First-principles data

Ni2CaLa2 (space group Cmmm) by r2SCAN+rVV10 → formation energy -0.19 eV/atom